Calculated properties

Co5Ir2 (R-3m) by EV93 → magnetization M 1.37 μB/atom
Bi2Si2O7 (C2/m) by MACE-MPA-0 (machine-learned potential) (remark: without LO-TO splitting) → top zone-centre optical mode 1017 cm^-1